Al3 Ca1 O16 Si5 Tl1 (P1̄) was studied in r²SCAN+rVV10, where its elongation of the equilibrium crystal habit equals 1.04, its flatness of the equilibrium crystal shape equals 4.13, its Wulff area ratio A_{hkl}/A_total for the dominant form equals 68 %, its formation energy ΔEf for a 5 nm crystallite equals -2.977 eV/atom and its equilibrium morphology sphericity equals 0.63.
LiWIn26P26 (F-43m) was studied in r²SCAN+rVV10, where its net magnetization equals 0.00 μB/atom.
Within r²SCAN+U, MnWO₄ (manganese tungstate) (P2/c) is found to have a net magnetization of 0.00 μB/atom.
Ca4Ga7AlO16 (Pm) was studied in r²SCAN, where its mass per unit volume equals 4.94 g/cc, its E_hull (compound itself excluded from the hull) equals 23 meV atom⁻¹ and its E_coh equals 5.30 eV/atom.
Na2AcF5 (Cmcm) was studied in PBE0, where its calculated minimum direct band gap equals 9.03 eV, its calculated band gap with SOC equals 8.86 eV, its mass per unit volume equals 4.91 g/cc and its E_hull (compound itself excluded from the hull) equals 108 meV atom⁻¹.
Hf3 Mo1 N6 Sc2(101̄) (C2/m) was studied in r²SCAN, where its surface energy σ equals 1.60 J/m^2.
C5 Hf2 O4 Zr6(311) (C2/m) was studied in r²SCAN, where its work function φ equals 2.68 eV.
Within r²SCAN+rVV10, HgBe2Te3 (Pmn21) is found to have a cell volume per atom of 25.9 A^3/atom.
Within r²SCAN, Sc5Th2Zr3C3N7 (Cm) is found to have a mass per unit volume of 6.81 g/cc, an E_hull (compound itself excluded from the hull) of 105 meV atom⁻¹, an E_coh of 6.90 eV/atom and a N(EF) of 0.14 per eV per atom.
Within r²SCAN, Ga2 Ge1 O5 (C2/c) is found to have a cell volume per atom of 9.8 A^3/atom.
Within HSE06, HfW2O2Se4 (P-3m1) is found to have a calculated band gap Eg of 1.92 eV.
Mo1 Pt15 S16 (C2/m) was studied in HSE06, where its calculated band gap Eg equals 0.97 eV.
Within r²SCAN, Ge3 Ta4 W1(112) (I4/mcm) is found to have a work function φ of 4.00 eV.
Within DD-RSH-CAM, Br6 Er3 Tb1 (P2/m) (remark: 4f levels left out) is found to have a bandgap calculated with the DD-RSH-CAM functional of 1.76 eV.
Within r²SCANh, S16 Sr1 Zn15 (P2₁) is found to have a formation energy from the elements of -1.08 eV/atom.
Within r²SCAN, SrZnO₂ (strontium zinc oxide) (Pnma) is found to have a net magnetization of 0.00 μB/atom.
Within HSE06, Cu2 O4 Sr1 (Pbcm) is found to have a calculated band gap Eg of 2.19 eV.
Hf5 N10 Y4 (Cm) was studied in r²SCAN, where its rigidity modulus equals 131 GPa and its Young's modulus E equals 322 GPa.
Within band alignment in G0W0 (on r²SCAN's bands), Ba1 Hf1 O4 Rb2(101̄) (P2/c) is found to have an ionisation potential of the most stable crystal face from one-shot GW of 4.82 eV and an electron affinity from one-shot GW of -0.32 eV.
H at an interstitial site (Hᵢ) in orthorhombic perovskite strontium stannate (Pnma) was studied in r²SCAN, against HSE06's band edges, where its formation energy of interstitial H⁺ with the Fermi level at the valence band maximum (H₂ gas reference) equals -1.60 eV.
Hf7 N10 Sc2 (P1̄) was studied in r²SCAN, where its cell volume per atom equals 12.0 A^3/atom.
Within HSE06, Na3MgAlSnO6 (C2) is found to have a calculated band gap Eg of 5.27 eV.
Within r²SCAN+rVV10, Ga1 Li1 S3 Zn1 (Cm) is found to have a calculated band gap Eg of 2.73 eV.
Within r²SCAN, a neutral vacancy on the Ag sublattice (V_Ag) in Ag1 Cd2 S2 Se2 Tl1 (Fmm2) (Ag-rich) is found to have a ΔEf of 1.17 eV.